| Compound | Symmetry | Case | Method | Remark | Result |
|---|---|---|---|---|---|
| NiCo5Fe2 | I4/mmm | - | HSE06 | - | calculated band gap 0.00 eV |
| Fe2AgSbTe4 | Aem2 | (001) in-plane biaxial strain of +2.4%, no out-of-plane cell relaxation | SevenNet-0 (machine-learned potential) | - | strain energy Es 8.106 meV/atom; half-trace of the in-plane stress tensor (compression negative) 1.688 GPa |
| IrFe3 | P4/mmm | (001)-plane biaxial strain: +2.4% | WC | - | density of electronic states g(E) within roughly 0.2 eV on either side of the Fermi level 0.821 states/eV per atom; ⟨vF⟩ 3.033 10⁵ m/s; spin polarization around the Fermi energy -5.33 %; maximum local spin moment 2.720 Bohr magnetons |
| NbTiSb | P4/nmm | - | GGA-PBEsol | - | average volume per atom 18.2 Å³/atom |
| Pt6Zr2B | Fm-3m | - | WC | - | density of electronic states g(E) within roughly 0.2 eV on either side of the Fermi level 1.113 states/eV per atom |
| Pd3TeSe5 | R3 | - | M06-SX | - | calculated band gap 0.00 eV |
| PbSi8C | R3m | - | HSE06 | doubtful | density of electronic states g(E) within roughly 0.2 eV on either side of the Fermi level 0.092 states/eV per atom |
| Al4CO4 | Cmc21 | +1.5% uniaxial strain along [001] | LDA | - | conduction-band effective mass 0.40 mₑ |
| In2Al3BN6 | R3 | - | HSE12s | - | calculated band gap 2.88 eV |
| Sn2PtS6 | P-3m1 | - | r²SCAN+rVV10 | - | average volume per atom 21.6 Å³/atom |
| FeLaSi3 | I4mm | uniaxial strain ε = -3% along [110] | r²SCAN | - | average strain perpendicular to the loading direction 0.680 % |
| Ag3RuSc4 | P4/mmm | - | LDA | - | density of electronic states g(E) within roughly 0.2 eV on either side of the Fermi level 0.807 states/eV per atom |